Computed values

cubic diamond (C), Cu_C, neutral charge state, spin magnetic moment 3 μB by PBEsol (remark: from a small supercell, whose images affect the defect strongly) => distance from Cu to C (the 4 nearest C) 1.78 Å, stretching force constant between Cu and C (the 4 nearest C) 20.1 eV/Å²
the gas-phase dissociative ionization e⁻ + Hf(vinyl)Cl3 → HfCl3 + C2H3⁺ + 2 e⁻ by B2GP-PLYP-D3(BJ)//ωB97X-D3(BJ) (remark: not checked against measurements) => thermochemical threshold energy at 0 K 12.37 eV
In-Ga-O in the amorphous phase (In:Ga at. ratio 3:1), O atom (bonded to 3 Ga; 3.02 Å from the defect) at an O vacancy (charge 0; the missing O was bonded to 1 In and 2 Ga; nearest metals Ga at 1.5 Å, In at 1.9 Å, Ga at 2.4 Å, Ga at 2.7 Å and Ga at 3.5 Å) by HSE06 on r2SCAN geometries (remark: such values missed their lab check; a learned potential made the glass) => quadrupole coupling C_Q of ¹⁷O 7.30 MHz
(Zn, Zr)-codoped w-GaN with Zn on 4.17% and Zr on 4.17% of cation sites, cell and ions relaxed to zero stress, single Ga44Zn2Zr2N48 SQS cell by r²SCAN (remark: not checked against measurements) => electromechanical coupling kt² 1.9 %
H-terminated Si(001)-(2×1) stepped surface whose SB step edges are rebonded, reaction H(g) + H* → H2(g) (abstraction by a radical) at a surface Si atom that is rebonded to a step, 4.73 nm² surface cell by r2SCAN+rVV10 (remark: not checked against measurements) => reaction energy (from the separated reactants to the separated products) -1.16 eV, reaction energy (from the separated reactants to the adsorbed products, before desorption) -1.18 eV, desorption energy of the gaseous product 0.02 eV
CH3C(O)CHC(CH2)O/NiSi(010) (Ni/Si-terminated, axis convention b < a < c) by r2SCAN+rVV10//rev-vdW-DF2 (remark: the same calculation in rev-vdW-DF2 missed its lab check) => formation energy (against CH4(g), H2O(g) and H2(g)) 3.19 eV
decomposition of adsorbed Al(CH3CH(CH2)CH3)Br2 to adsorbed AlBr2 and CH3CH(CH2)CH3 on aluminum-terminated Al3Ta(110) by rev-vdW-DF2 => Al-C distance in the transition state (breaking bond) 2.68 Å, magnitude of the transition state's imaginary frequency (rigid slab) 86 cm-1, net Bader charge on the adsorbate in the transition state -1.09 e, zero-point correction to the forward barrier 0.00 eV
CdTe (space group #216), pure shear stress on the (111) plane in the [1-10] direction by r²SCAN (remark: on a k-mesh that may miss the band edges) => theoretical band gap (at 38.5% shear strain) 0.49 eV, theoretical band gap (at 40.2% shear strain) 0.39 eV, theoretical band gap (at 42% shear strain) 0.29 eV
a-Si:H (10% H, H12Si108 cell), one CO2 molecule by r2SCAN+rVV10 (remark: not checked against measurements; a learned potential made the glass; for the intact gas, which may also react with the glass) => solution energy at the lowest site (from the free gas, negative if bound, median over 5 cells) -0.13 eV, solution energy at the lowest site with zero-point energy (from the free gas, negative if bound, median over 5 cells) -0.11 eV
a-Al2O3 functionalized with OH at 7.2 groups/nm², F atom (bonded to Cl; one of 2 alike) of intact adsorbed ClF3, coverage = 0.90/nm2 by r2SCAN ΔSCF on r2SCAN+rVV10 geometries (remark: its lab check passed, but had no case like this; one small patch, and a learned potential made the glass; the surface is metastable, as it has a lower form; at best metastable, as a reacted form is lower; less sure, as electrons probably drifted into a level that the hole pulls down) => core-level F 1s binding energy (from the vacuum level of the adsorbate-free surface, calibrated to one measured line) 690.78 eV
an isolated pair of neutral Co and In atoms, lowest electronic state found, spin-unrestricted by scalar-relativistic r2SCAN => net number of unpaired spins (0.9 Å apart) 2, net number of unpaired spins (1 Å apart) 2, net number of unpaired spins (1.1 Å apart) 2, net number of unpaired spins (1.2 Å apart) 0.00, net number of unpaired spins (1.3 Å apart) 0.00, net number of unpaired spins (1.5 Å apart) 2
α-quartz O2Si, C_O, charge -2, atom: C with 3 Si at 1.75 to 1.78 Å, part of the defect by r²SCAN => Bader charge of C (ground state) -2.73 e
Al2Cu (space group #140), substrate-free layer, 1.41 nm thick, parallel to the (110) plane, 13-atomic-layer slab with two Al-terminated surfaces, each cleaved 1.35 Å above the underlying Al layer by RPBE on rescaled r2SCAN geometries (remark: not checked against measurements) => excess energy over the bulk crystal (0 K, surplus atoms referred to Al metal) 0.126 eV/atom, excess energy per nominal surface area (0 K, surplus atoms referred to Al metal) 0.95 J/m²
4H-SiC (space group P63mc), interstitial Ir, net spin 1 μB at charge +2 and 0 μB at charge +1, in a metastable form at charge +2 by r2SCAN + one-dimensional multiphonon theory with HSE06 coupling (remark: one charge is never the lowest (negative U); such values missed their lab check badly, and real capture can be far faster) => direct multiphonon capture cross-section at 300 K (hole capture at charge +1) 7.5e-19 cm²
gas-phase dissociation GaH(NH3)⁻ (in loosely held pieces) → Ga(NH3)⁻ (as loosely held pieces) + H by ωB97M-V//ωB97X-D3(BJ) (remark: not checked against measurements; the ion is at best metastable; a dipole-bound anion wouldn't show in this basis) => dissociation energy at 0 K 2.69 eV
[Cu(C2F3O2)(H2O)5]+ (solvent: water), octahedral, doublet, ligand bound by 1 carboxyl O; ligand, in any protonation state: trifluoroacetate by ωB97M-V/SMD//B3LYP-D4 with no outer waters => HOMO energy -10.924 eV, LUMO energy (may be a diffuse state) -0.921 eV, continuum solvation energy -381.4 kJ/mol, dipole moment (about the center of mass) 22.35 D
amorphous In-Ga-Zn oxide (In:Ga:Zn = 3:1:2), In atom (bonded to 6 O; 3.58 Å from the defect) at an O vacancy holding one H (charge +1; as H on metal; the missing O was bonded to 3 In and 1 Zn; nearest metals Zn at 2.0 Å, In at 2.2 Å, In at 2.5 Å, In at 2.5 Å and In at 3.6 Å) by r²SCAN (remark: such values missed their lab check, which had only other elements; a learned potential made the glass) => quadrupole coupling C_Q of ¹¹⁵In 184 MHz, field-gradient asymmetry η 0.44
gaseous Ca(allyl)2, name: bis(allyl)calcium by ωB97M-V//ωB97X-D3(BJ) => Ca 4s share of the extra electron's orbital in the relaxed anion 59 %, share of the extra electron's orbital in the relaxed anion that lies outside the free atoms' occupied shells 35 %, root-mean-square radius of the extra electron's orbital in the relaxed anion 3.4 Å
aqueous [Zn(C6H6O7)(H2O)3], octahedral, singlet, ligand bound by 1 alcohol OH and 2 carboxyl O, protonated at carboxyl O and coordinated alcohol O; ligand, in any protonation state: citrate by ωB97M-V/SMD//B3LYP-D4 with no outer waters => lowest Wiberg bond order from Zn to the ligand's carboxyl O 0.12, highest Wiberg bond order from Zn to the ligand's carboxyl O 0.13, Wiberg bond order from Zn to the ligand's alcohol OH 0.09, lowest Wiberg bond order from Zn to water 0.10, highest Wiberg bond order from Zn to water 0.11
heavily Sb-doped 4H-SiC (P6_3mc) with 2.08% substitution on the C sublattice (1.0×10²¹ cm⁻³), ordered neutral h-site dopants, 4 Si neighbors, undoped-host lattice (r2SCAN), site sym. 3m, w/o SOC by r²SCAN (remark: not checked against measurements; another form is close in energy, and other methods may prefer it) => mean energy of the Sb p level in the valence band (above the valence band edge) -0.29 eV, bottom of the Sb p level in the valence band (above the valence band edge) -0.51 eV, top of the Sb p level in the valence band (above the valence band edge) -0.08 eV, filling of the Sb p level in the valence band 100 %, share on Sb of the Sb p level in the valence band 29 %
Si28B6P4O75 glass (a borophosphosilicate with Si, B and P in the atomic proportions 14:3:2), reaction P=O + H2O → P(OH)-OH of one molecule with one P=O bond, at one 1.46 Å bond picked for a low product, with the attacked P bonded to 4 O, and the double bond's O to 1 P, in the product by r2SCAN+rVV10 (remark: the glass is a bond-switching model; other bonds change too) => distance from the attacked P to the double bond's O 3.19 Å, distance from the attacked P to the molecule's O 1.53 Å, distance from the molecule's O to the transferred H 2.95 Å, distance from the double bond's O to the transferred H 0.97 Å
wurtzite AlN (space group P63mc), Cl on N's site, with the pure elements as reservoirs by r2SCAN with HSE06 band edges (remark: not converged with the cell's size; not checked against measurements) => formation energy with Fermi level in mid gap 3.63 eV, most stable charge with Fermi level in mid gap 2 e
MoO2Cl2(ads) → MoO2Cl(ads) + Cl(ads) on Mo(110) at a CH3 precoverage of 3.6 nm⁻², surface cell area 1.12 nm² by optB88-vdW//rev-vdW-DF2 (remark: the same calculation in rev-vdW-DF2 missed its lab check on clean surfaces' barriers) => activation barrier from the adsorbed reactant 0.29 eV, energy of the transition state relative to the gas-phase reactant -4.25 eV, energy of the transition state less that on the clean surface, both relative to the gas 0.23 eV
homogeneous gas-phase protolytic reaction between BCl3 and H2O2 producing BCl2OOH and HCl by ωB97X-D3(BJ) => reaction entropy at 298 K and 1 bar -6.3 J/(mol K), zero-point contribution to the reaction enthalpy -7.6 kJ/mol